Simulation summary

At the r2SCAN level, the I2 stacking fault on (0001) in a random wurtzite Al0.667In0.333N alloy (unsegregated) (remark: one plane may not have kept its fault) shows an expansion normal to the fault plane of 0.038 Å. At the r2SCAN level, the APB on (110) in indium antimonide in F4̄3m, no. 216 (laterally shifted from the ideal geometry, under 2% biaxial tension in the fault plane) shows an expansion normal to the fault plane of 0.035 Å. At the r2SCAN level, the (112) coherent twin boundary in vanadium in Im3̄m, no. 229 (with in-plane displacement from the ideal configuration, normal strain ε⊥ = −3%, including work against constant σ⊥) (remark: rough) shows an expansion normal to the fault plane of 0.01 Å. According to r2SCAN, the ISF lying in the (111) plane of silicon in Fd3̄m, no. 227 (εzz = −3% (z ∥ plane normal), enthalpy at the corresponding fixed σzz) has an expansion normal to the fault plane of 0.056 Å. According to r2SCAN, the intrinsic stacking fault on (111) in ZnS in F-43m (under 3% compressive strain along the plane's normal, counting the work against that constant stress) has an expansion normal to the fault plane of 0.027 Å and an electron potential-energy step across the fault, towards the cation face of 0.030 eV. At the r2SCAN level, the intrinsic stacking fault on (111) in Ge in Fd-3m (with 10×10²⁰ free holes per cm³) shows an expansion normal to the fault plane of 0.042 Å. According to r2SCAN, the four-layer ABC-stacked (cubic) inclusion on (0001) in silicon carbide in P6₃mc, no. 186 (both boundaries taken together) has an expansion normal to the fault plane of -0.031 Å and an electron potential-energy step across the fault, towards the cation face of -0.509 eV. At the r2SCAN level, the stacking fault in the (110) plane of tungsten disilicide in I4/mmm, no. 139 (displacement vector 1/4[11̄1], under 2% biaxial compression in the fault plane) (remark: rough) shows an expansion normal to the fault plane of -0.02 Å. At the r2SCAN level, the (111) coherent twin boundary in aluminum nitride in F4̄3m, no. 216 (rotation-type twin) shows an expansion normal to the fault plane of -0.022 Å and an electron potential-energy step across the fault, towards the cation face of 0.249 eV. According to r2SCAN, the I2 stacking fault on (0001) in ZnO in P63mc (with 2×10²⁰ free holes per cm³) has an expansion normal to the fault plane of 0.022 Å. At the r2SCAN level, the superlattice intrinsic stacking fault on (111) in Al3Sc in Pm-3m (with a shift of 1/3[-1-12]) (remark: rough) shows an expansion normal to the fault plane of -0.08 Å. At the r2SCAN level, the APB on (110) in gallium antimonide in F4̄3m, no. 216 (biaxially stretched by 2% in the plane) shows an expansion normal to the fault plane of 0.019 Å. According to r2SCAN, the I2 stacking fault on (0001) in a random wurtzite Ga0.75Sc0.25N alloy (unsegregated) has an expansion normal to the fault plane of 0.078 Å. According to r2SCAN, the intrinsic I1 fault on the (0001) plane in cadmium in P6₃/mmc, no. 194 (remark: rough) has an expansion normal to the fault plane of 0.06 Å. According to r2SCAN, the coherent twin boundary on (111) in InAs in F-43m (a rotation twin, with 2×10²⁰ free holes per cm³) has an expansion normal to the fault plane of 0.016 Å. According to r2SCAN, the APB on (110) in boron arsenide in F4̄3m, no. 216 (translated along the interface relative to the ideal geometry) has an expansion normal to the fault plane of 0.004 Å.